* the aqueous equilibrium [Bi(H2O)8]³⁺ + NH2OH ⇌ [Bi(NH2OH)(H2O)7]³⁺ + H2O, ligand, in any protonation state: hydroxylamine: DLPNO-CCSD(T)/CBS//B3LYP-D4 plus ωB97M-V/SMD solvation with no outer waters (remark: the same calculation in ωB97M-V/SMD missed its lab check; the method's mean absolute error on like measurements is 9.5 log units) log K for binding at 25 °C 4.0